formula	space group	system	theory	density of states within about 0.2 eV of the Fermi level [states/eV per atom]	mean Fermi velocity [10⁵ m/s]
InMoHf₂	P4/mmm, no. 123	pressure: 6 GPa	WC	0.547	4.412